DFT results

DFT-r2SCAN predicts that Ag2O3(111) surface (Fdd2) (O-terminated, with Ag beneath, from the bulk band edges) has an ionisation energy of 6.7 eV.

DFT-r2SCAN predicts that La2CoSi3(20-21) surface (P6/mmm) (CoSi3-terminated, with 4 La beneath) has a mean of the two principal surface stresses (tension positive) of 1.0 N/m.

r2SCAN with HSE06 band edges gives a K vacancy in K2Pb(OH)6 (R-3) (remark: further charges may be stable) a ZPL energy for electron capture by the 0 charge state of 2.25 eV, a d_FC (electron capture, initial charge state 0) of 1.38 eV, an average phonon energy for electron capture in charge state 0 of 115 meV and a classical barrier for electron capture by multiphonon emission at a center of charge 0 of 0.14 eV.

DD-RSH-CAM gives a native Cu interstitial in LaCuSe2 (P2_1/c) an E(+/0) - E_VBM of 1.89 eV and an E_CBM - E(+/0) of 0.02 eV.

DFT-r2SCAN gives BaAl2O(BO3)2(10-14) surface (R32) (AlO-terminated, with O beneath) a surface energy per unit area of 0.8 J m⁻².

r2SCAN+rVV10 with HSE06 band edges gives a C atom occupying a P lattice site in CdInPSe (R3m) (at the chemical potential limit most favorable to the defect) a formation energy E_f of the defect with charge 0 for a Fermi level at the top of the valence band of 3.45 eV and a formation energy E_f of the defect with charge -1 for a Fermi level at the top of the valence band of 3.50 eV.

r2SCAN with HSE06 band edges gives an Ag vacancy in Ag2HgSiS4 (I-42m) (at the chemical potential limit most favorable to the defect) a formation energy E_f of the defect with charge +1 for a Fermi level at the top of the valence band of 0.89 eV, a formation energy E_f of the defect with charge 0 for a Fermi level at the top of the valence band of 0.87 eV and a formation energy E_f of the defect with charge -1 for a Fermi level at the top of the valence band of 0.97 eV.

r2SCAN with HSE06 band edges predicts that interstitial H in In2GeS4 (Pnma) (in the growth that favours it most) has a defect formation energy E^f for a mid-gap Fermi level of 1.19 eV.

r2SCAN+U gives SrNiF6(11-20) surface (R-3m) (terminated by 2 F, with SrNiF2 beneath) an outward displacement of the outermost F atoms relative to the slab centre of 0.04 angstrom.

DFT-r2SCAN predicts that BaNb2O6(001) surface (C222_1) (terminated by a half layer of O, with O beneath) has a surface energy per unit area of 1.3 J m⁻².

DFT-r2SCAN predicts that SrCa3Sn2(011) surface (Pmc2_1) (Ca-terminated, with Sn and Ca beneath, from the bulk band edges) has an electron affinity χ of 2.4 eV.

RPA+ on HSE06's orbitals predicts that H hopping between interstitial positions in ordered zinc-blende SiGe (q=+1) has a migration barrier in all three dimensions of 0.63 eV.

DFT-r2SCAN gives RbLaF4(001) surface (Pnma) (Rb-terminated, with F beneath) a surface energy per unit area of 0.4 J m⁻².

DFT-r2SCAN gives the (100) surface of Ag2ZnSiO4 (I-4) (ending in O over O and Ag2ZnSi) a surface energy per unit area of 0.9 J m⁻².

DFT-r2SCAN gives SrAuSi3(100) surface (I4mm) (SrAuSi3-terminated, with SrAuSi3 beneath) a surface energy per unit area of 0.8 J m⁻².

r2SCAN with HSE06 band edges gives La on Bi's site in Bi5O7(NO3) (P21/c) (site 4e at 0.35 0.69 0.91, in equilibrium with the phases into which the crystal would decompose) a formation energy E_f of the defect with charge 0 for a Fermi level at the top of the valence band of 0.20 eV.

r2SCAN with HSE06 band edges gives Si on Zn's site in wurtzite ZnO (P63mc) (in the growth that favours it most) (remark: further charges may be stable) a formation energy E_f of the defect with charge +2 for a Fermi level at the top of the valence band of -4.06 eV, a formation energy E_f of the defect with charge +1 for a Fermi level at the top of the valence band of -1.67 eV and a formation energy E_f of the defect with charge 0 for a Fermi level at the top of the valence band of 0.83 eV.

r2SCAN with HSE06 band edges gives a native Mg interstitial in MgSeO4 (Pnma) (remark: further charges may be stable) a ZPL position for hole capture by a center of charge +1 of 3.11 eV, a reorganization energy for hole capture by the q = +1 defect of 2.03 eV, a mean phonon energy ħω for hole capture at q = +1 of 47 meV, a lower bound to the Huang-Rhys S factor for hole capture at a centre in charge state +1 of 43.0, a classical barrier for nonradiative hole capture in charge state +1 of 0.14 eV and a PL peak position for radiative hole capture by the +1 charge state of 1.08 eV.

DFT-r2SCAN predicts that Ca2PdO4(120) surface (Pbam) (terminated by a half layer of Pd, with O beneath, from the bulk band edges) has an ionisation energy of 5.3 eV.

DFT-r2SCAN predicts that Y3RuPd2(100) surface (P4/mmm) (terminated by a half layer of RuPd2, with 3 Y beneath) has a mean of the two principal surface stresses (tension positive) of 0.4 N/m.

DFT-HSE06 predicts that NiSnBr6 (P-31c) has a computed monolayer band gap of 3.10 eV.

r2SCAN+rVV10 gives PdTeBr2 (P-1) an E_above_hull of 0.0 meV atom⁻¹, an E_coh of 2.90 eV/atom, a ρ of 6.10 g cm⁻³ and a formation enthalpy with spin-orbit coupling of -0.420 eV/atom.

PBE0 predicts that a complex of a W atom occupying an In lattice site and a Hf atom occupying an In lattice site in InGaZnO4 (P2/m) (alloy in an ordered configuration) (remark: Hf_In–W_In(+4) may not be converged) has an E(4+/3+) - E_VBM of 2.25 eV.

DFT-HSE06 predicts that a random alloy of Ag0.733Cu0.267GaO2 (R-3m) has a computed fundamental gap including spin–orbit effects of 2.03 eV, a computed minimum direct band gap over the sampled k-points of 4.31 eV and a computed band-gap bowing of 0.54 eV.